When Ti diffusion by exchange with a vacancy in hexagonal MoC (molybdenum monocarbide) (space group P6̄m2) (on Mo's site, paired with a vacancy of Mo) is calculated with DFT (r2SCAN) (remark: this method missed its lab check), the extrinsic diffusion activation energy (fixed vacancy concentration) is 2.69 eV.
We ran DFT (r2SCAN) on Ir diffusion by exchange with a vacancy in hexagonal VN (vanadium(III) nitride) (space group P6̄m2) (on N's site, paired with a vacancy of N) (remark: this method missed its lab check; may not be converged with the cell's size; an upper bound) and found that its extrinsic diffusion activation energy (fixed vacancy concentration) is 2.32 eV.
When Au diffusion by exchange with a vacancy in trigonal V₂N (divanadium nitride) (space group P3̄1m) (on V's site, paired with a vacancy of V) is calculated with optB86b-vdW on r2SCAN geometries (remark: the same calculation in r2SCAN missed its lab check), the extrinsic diffusion activation energy (fixed vacancy concentration) is 2.11 eV.
When Mg diffusion by exchange with a vacancy in cubic PtAl₂ (platinum dialuminide) (space group Fm3̄m) (on Al's site, paired with a vacancy of Al) is calculated with RPBE on r2SCAN geometries (remark: the same calculation in r2SCAN missed its lab check), the extrinsic diffusion activation energy (fixed vacancy concentration) is 0.79 eV.
When Sb diffusion by exchange with a vacancy in orthorhombic TiSi₂ (titanium disilicide) (space group Cmcm) (on Si's site, paired with a vacancy of Si, axes a < c < b) is calculated with PBEsol on r2SCAN geometries (remark: the same calculation in r2SCAN missed its lab check), the extrinsic diffusion activation energy (fixed vacancy concentration) is 0.30 eV.
We ran PBEsol on r2SCAN geometries on La diffusion by exchange with a vacancy in hexagonal HfB₂ (hafnium diboride) (space group P6/mmm) (on Hf's site, paired with a vacancy of Hf) (remark: the same calculation in r2SCAN missed its lab check; may not be converged with the cell's size) and found that its extrinsic diffusion activation energy (fixed vacancy concentration) is 6.45 eV.
When Pd migration by the vacancy mechanism in TaSi2 (space group P6222) (on Si's site, paired with a vacancy of Si) is calculated with optB86b-vdW on r2SCAN geometries (remark: the same calculation in r2SCAN missed its lab check), the extrinsic diffusion activation energy (fixed vacancy concentration) is 0.73 eV.
When Y migration by the vacancy mechanism in Nb2N (space group P-31m) (on Nb's site, paired with a vacancy of Nb) is calculated with PBEsol on r2SCAN geometries (remark: the same calculation in r2SCAN missed its lab check), the extrinsic diffusion activation energy (fixed vacancy concentration) is 3.28 eV.